DFT results

splitting of surface-bound NO into adsorbed nitrogen and oxygen atoms on Si-terminated NiSi2(111) / rev-vdW-DF2 / r(N···O) of the scissile bond in the transition structure 1.80 Å / magnitude of the imaginary frequency at the transition state in the rigid-slab approximation 569 1/cm / q_Bader(ads) at the TS -2.30 e / zero-point energy correction to the forward activation energy -0.06 eV
NO* dissociation to N* and O* on the Cu(111) surface / rev-vdW-DF2 / r(N···O) of the scissile bond in the transition structure 1.84 Å / magnitude of the imaginary frequency at the transition state in the rigid-slab approximation 428 1/cm / q_Bader(ads) at the TS -1.34 e / zero-point energy correction to the forward activation energy -0.05 eV